formula  space group  method  magnetic moment [μB per atom]
Bi2MnO6  P312  r²SCAN+U  0.00
KRh2P2  I4/mmm  vdW-DF3-opt2  0.00
ReMnRh3  I4mm  r²SCAN  0.00
Cs2Pt4AuP2  Cmmm  r²SCAN+rVV10  0.00
Y2O2S  Immm  r²SCAN  0.00
GaSbO4  P-421m  optB86b-vdW  0.00
fluorite-type SrBr2  -  r²SCAN  0.00
Mg2OsSi3  P6_3/mmc  r²SCAN  0.00
Ni4Ga5Sn  P3m1  r²SCAN  0.00
PbCuI3  C2/m  r²SCAN+rVV10  0.00
CsRb2TlV2O6F2  P-3m1  r²SCAN  0.00
α-Zr(HPO3)2  -  r²SCAN  0.00
Th3CN2  Immm  GGA-PBE  0.00
ZnSbO2Cl  Cmcm  r²SCAN+D4  0.00
Zr3N4  P2_1/m  r²SCAN  0.00
Mn3Si2Te6  P-31c  r²SCAN  0.45